DFT results

MgAl2Te4 in I-42m | r2SCAN+rVV10 shifted to the HSE06 gap | refractive index at 589 nm (E ⊥ c) 2.80 | RI at 589 nm (along c) 2.77
NaBi(CO3)2 in C2/c | r2SCAN shifted to the HSE06 gap with spin–orbit coupling | refractive index at 25° from [001] at a wavelength of 589 nm 1.75 | refractive index at 589 nm for light polarized along b 1.95 | refractive index at 589 nm for light polarized at 44° to a 2.01
TlPaOS2 in P4/mmm | r2SCAN shifted to the HSE06 gap with spin–orbit coupling | refractive index at 589 nm (E ⊥ c) 3.40 | RI at 589 nm (along c) 2.66
Tl5IBr4 in I4/mmm | r2SCAN+rVV10 shifted to the HSE06 gap | refractive index at 589 nm (E ⊥ c) 2.41 | RI at 589 nm (along c) 2.40 [expt.: Tl5IBr4 (phase not stated): refractive index 2.468 (at 589 nm)]